First-principles data

Hf5Ru4Ni (P4/mmm), (110) surface, 4.5 Å film
functional: DFT-HSE06
remark: doubtful: it includes the strain energy of another functional's geometry
specific surface energy: 2.19 J/m^2

(101) L10 PtV surface, 6.6 Å slab
functional: DFT-PBEsol
specific surface energy: 2.47 J/m^2

(001) MoRh2 surface (Pnma, No. 62), 12.3 Å slab
functional: HISS
remark: doubtful: it includes the strain energy of another functional's geometry
specific surface energy: 3.08 J/m^2

(100) Ca2InPt2 surface (C2/c, No. 15), 9.7 Å slab
functional: MACE-MPA-0 (machine-learned potential)
specific surface energy: 0.85 J/m^2

(110) In2STe surface (Pmn21, No. 31), 9.4 Å slab
functional: AM05
remark: doubtful: it includes the strain energy of another functional's geometry
specific surface energy: 0.22 J/m^2

(010) CaRb2S4Zn2 surface (C2/m, No. 12), 5.9 Å slab
functional: DFT-PBEsol
specific surface energy: 0.64 J/m^2

(101) Nb2Si2W surface (P4/mbm, No. 127), 9.3 Å slab
functional: rVV10
remark: doubtful: it includes the strain energy of another functional's geometry
specific surface energy: 2.50 J/m^2

(001) trirutile NiO6Ta2 surface, 18.0 Å slab
functional: HSEsol
remark: doubtful: it includes the strain energy of another functional's geometry
specific surface energy: 2.62 J/m^2

(010) CrRu2 surface (Pnma, No. 62), 6.0 Å slab
functional: vdW-DF2
remark: doubtful: it includes the strain energy of another functional's geometry
specific surface energy: 1.99 J/m^2

MgLaIrGe2 (I-4m2), (100) surface, 6.2 Å film
functional: DFT-HSE06
remark: doubtful: it includes the strain energy of another functional's geometry
specific surface energy: 1.41 J/m^2

(110) NbNiSn surface (F-43m, No. 216), 12.6 Å slab
functional: DFT-r2SCAN
specific surface energy: 1.45 J/m^2

(100) Al2Au3 surface (Pnma, No. 62), 11.9 Å slab
functional: DFT (LDA)
remark: doubtful: it includes the strain energy of another functional's geometry
specific surface energy: 1.52 J/m^2

(010) BeCl3Rb surface (Cmc21, No. 36), 6.9 Å slab
functional: DFT-r2SCAN
specific surface energy: 0.11 J/m^2

LaRhSi2 (Cmcm), (001) surface, 4.2 Å film
functional: PET-OMat-S (machine-learned potential)
specific surface energy: 1.19 J/m^2

(110) AsCaZn surface (C2/m, No. 12), 11.6 Å slab
functional: DFT-PBEsol
specific surface energy: 1.06 J/m^2

(110) Ir4Mo5Rh surface (P4/mmm, No. 123), 3.9 Å slab
functional: DFT-r2SCAN
specific surface energy: 3.09 J/m^2

(100) Al6CuRu2 surface (C2/m, No. 12), 12.5 Å slab
functional: MACE-MPA-0 (machine-learned potential)
specific surface energy: 1.38 J/m^2

(11-20) C2CuGaNb4 surface (P-6m2, No. 187), 6.2 Å slab
functional: HSE12s
remark: doubtful: it includes the strain energy of another functional's geometry
specific surface energy: 2.60 J/m^2

(100) Br5NiRb2 surface (I4mm, No. 107), 11.1 Å slab
functional: DFT-r2SCAN
specific surface energy: 0.14 J/m^2

(11-20) AlCaPtSr surface (R3m, No. 160), 6.5 Å slab
functional: MACE-MPA-0 (machine-learned potential)
specific surface energy: 0.63 J/m^2

(100) MoNbW surface (I4mm, No. 107), 11.1 Å slab
functional: DFT-r2SCAN
specific surface energy: 3.64 J/m^2

(100) AsScSr surface (P4/nmm, No. 129), 10.6 Å slab
functional: r2SCAN+D3(BJ)-ATM
specific surface energy: 0.96 J/m^2

(001) AuNb4 surface (C2/m, No. 12), 10.8 Å slab
functional: DFT (LDA)
remark: doubtful: it includes the strain energy of another functional's geometry
specific surface energy: 2.65 J/m^2

TaPd5Zn4 (P4/mmm), (110) surface, 8.0 Å film
functional: DFT-PBEsol
specific surface energy: 1.85 J/m^2

(11-20) NiRu surface (P3m1, No. 156), 6.6 Å slab
functional: DFT-HSE06
remark: doubtful: it includes the strain energy of another functional's geometry
specific surface energy: 2.92 J/m^2

MgSc5Ir4 (P4/mmm), (110) surface, 4.4 Å film
functional: DFT-PBEsol
specific surface energy: 1.55 J/m^2

(110) MoNb8V2 surface (C2/m, No. 12), 8.7 Å slab
functional: HSE03
remark: doubtful: it includes the strain energy of another functional's geometry
specific surface energy: 2.57 J/m^2

(101) Ga2InSn surface (P4/nmm, No. 129), 12.3 Å slab
functional: r2SCAN-L
remark: doubtful: it includes the strain energy of another functional's geometry
specific surface energy: 0.25 J/m^2

(11-20) GeLa2Ni2Si surface (P-6m2, No. 187), 6.1 Å slab
functional: BEEF-vdW
remark: doubtful: it includes the strain energy of another functional's geometry
specific surface energy: 1.32 J/m^2

(100) AsCdK surface (P4/nmm, No. 129), 6.8 Å slab
functional: PET-OMat-S (machine-learned potential)
specific surface energy: 0.35 J/m^2

(001) Au3LaSr surface (Cmcm, No. 63), 4.6 Å slab
functional: DFT-r2SCAN
specific surface energy: 0.87 J/m^2

(001) CuF6Zr surface (C2/m, No. 12), 12.4 Å slab
functional: CHGNet 0.3.0+D3(BJ) (machine-learned potential)
specific surface energy: 0.26 J/m^2